Calculated properties

1. tetragonal Lu4Ir7Ge4B2 (space group I4/mmm, tetragonal): DFT (PBE) magnetization M 0.0 Bohr magnetons per atom
2. LiMgN (space group I-4): r2SCAN meta-GGA magnetization M 0.0 Bohr magnetons per atom
3. orthorhombic KMn2GaO6 (space group Cmcm, orthorhombic): r2SCAN+U (remark: the magnetic order is undecided) magnetization M 0.6 Bohr magnetons per atom
4. Ca(BF4)F (space group C2/c): DFT (PBE) magnetization M 0.0 Bohr magnetons per atom
5. 4H-PbI2 (space group P63mc): r2SCAN+rVV10 magnetization M 0.0 Bohr magnetons per atom
6. L21 Rh2MnSn: DFT (PBE) magnetization M 1.2 Bohr magnetons per atom [expt.: saturation moment per atom = 0.775 μB (L2_1)]
7. tetragonal TiV2GeSi (space group I4/mmm, tetragonal): r2SCAN meta-GGA magnetization M 0.0 Bohr magnetons per atom
8. EuMg2Al2N4 (space group Cm): r2SCAN meta-GGA magnetization M 0.8 Bohr magnetons per atom